Simulation summary

formula & space group & case & method & remark & result & measured \\
\hline
AlAsSiSe & P3m1 & -1% uniaxial deformation along [11-20] & HISS+SOC & - & computed direct band gap 2.994 eV & - \\
L10 AgPd & P4/mmm & 1 + 1 superlattice & DFT-r2SCAN & - & cell volume per atom 16.0 Å³ per atom & - \\
Ta-Cu-In compound TaCu2In & Fm-3m & biaxially strained by +2% in the (110) plane & vdW-DF3-opt1 & - & DOS within ~0.2 eV of E_F 0.513 states/eV per atom; mean Fermi velocity ⟨v_F⟩ 3.338 10⁵ m/s & - \\
SnGe7C4 & P3m1 & +0.5% uniaxial strain along [11-20] & DFT-r2SCAN & - & cell volume per atom 16.0 Å³ per atom & - \\
LiTaO2 & P63/mmc & - & DFT (LDA) & - & formation energy per atom -2.77 eV/atom & - \\
cristobalite-type aluminum phosphate & I-4 & +2.25% uniaxial deformation along [100] & DFT-PBEsol & - & E_strain 0.625 meV atom⁻¹; uniaxial stress σ (positive in tension) 1.071 GPa & - \\
antifluorite lithium oxide & - & +4.5% uniaxial deformation along [001], cell otherwise fixed & BLYP & - & static relative permittivity 8.8 & unstrained Li2O (Fm-3m): static permittivity 8.1 (single crystal, 298 K) \\
Zn-Ir-Cu compound Zn4IrCu & I4/mmm & - & PET-OMat-S (machine-learned potential) & without LO-TO splitting & highest optical phonon frequency at Γ 260 cm-1 & - \\
Zn5SSe3Te & R3m & - & DFT-r2SCAN & doubtful & κ_L along the c axis at 300 K 7.982 W/(m K) & - \\
CoCuPd8 & Cmmm & - & SevenNet-0 (machine-learned potential) & - & cell volume per atom 14.7 Å³ per atom & - \\
Ta4Nb3 & R-3m & - & DFT-r2SCAN & - & cell volume per atom 18.0 Å³ per atom & - \\
MoW2N6 (molybdenum tungsten nitride) & C222 & pressure: 0.5 GPa & PET-OMat-S (machine-learned potential) & - & cell volume per atom 21.0 Å³ per atom & - \\
ZrWS4 (zirconium tungsten sulfide) & Cm & - & HSE06+D3(BJ) & - & bulk elastic modulus 61 GPa & - \\
BaScSiF & P4/nmm & - & DFT-PBEsol & doubtful & hole effective mass m_h* harmonically averaged over directions 0.976 m_0 & - \\
Ba2Ca2As2O & I4/mmm & - & DFT-PBEsol & - & lowest q = 0 optical phonon frequency ν_opt (minus sign if imaginary) 67.41 cm-1 & - \\
LuHBr & R-3m & - & rVV10 & - & formation energy per atom -1.31 eV/atom & - \\
Ag2CdGeS3Se & Cm & - & DFT-r2SCAN & - & computed bandgap 0.77 eV & - \\
AuI & C2/m & - & evGW0@r²SCAN & - & computed direct band gap 2.500 eV & - \\
BeMg2Zn2Te5 (beryllium magnesium zinc telluride) & R3m & +1.2% uniaxial deformation along [1-100] & DFT-r2SCAN & - & E_strain 0.730 meV atom⁻¹; uniaxial stress σ (positive in tension) 0.663 GPa & - \\
V-Ru-Fe compound VRuFe4 & F-43m & with the lattice vectors of TaRuFe4 & TPSS & doubtful & DOS within ~0.2 eV of E_F 1.334 states/eV per atom; spin polarization near E_F -23.61 %; maximum site-projected spin moment 2.129 μ_B & - \\
HgIn2TeSe3 & Cm & - & DFT-HSE06 & - & Γ-point frequency of the computational cell's topmost phonon branch 204.6 cm-1; energy relative to the composition-weighted average of HgIn2Se4 and HgIn2Te4 in their P-42m forms 4.603 meV atom⁻¹ & - \\
SrHOI & P63mc & - & DD-r²SCANH & - & computed direct band gap 5.945 eV & - \\
Cs-Rb-Ca-Bi compound CsRbCa2Bi2 & P4mm & - & DFT-PBEsol & - & effective mass of electrons 0.16 m_0 & - \\
Pt2ZrTiS4Se4 & C2/m & with the lattice vectors of Hf2ZrTiS4Se4 & HSE06+D3(BJ) & - & computed bandgap 0.79 eV & - \\